Calculated properties

HfZrO4 (space group Pc, monoclinic), Zn-for-Hf substitution, polar orthorhombic phase, Hf and Zr in alternate (001) planes, charge -1, spin 1/2, about C1 symmetry, nucleus: Zr with 7 O at 2.01 to 2.28 Å, 2.28 Å from the atom with the most spin; r²SCAN on HSE06 geometries (remark: this charge is never the stable one; the isotropic part lacks core polarization; in a test radical the isotropic part was over 25% off the all-electron value); ⁹¹Zr dipolar hyperfine term T (A∥ = a_iso + 2T): 0.21 MHz
monoclinic ZrO2 (space group P2_1/c, monoclinic), defect pair of a C-for-O substitution and a Sc-for-Zr substitution, charge +1, spin 1, on the O site with 3 Zr at a mean 2.09 Å, about C1 symmetry, nucleus: Zr with 6 O at 2.04 to 2.33 Å and 1 C at 2.46 Å, 2.46 Å from the atom with the most spin; HSE06 (remark: the isotropic part lacks core polarization); ⁹¹Zr dipolar hyperfine term T (A∥ = a_iso + 2T): -5.34 MHz